Calculated properties

Compound & Symmetry & System & Theory & Density of states within about 0.4 eV of the Fermi level [states/eV per atom] \\
\hline
MgSc$_3$Pd$_{12}$ & P4/mmm, #123 & v$_{\mathrm{Pd}}^{0}$ (site 5 of 5), 32 atoms/cell & PBEsol & 0.724 \\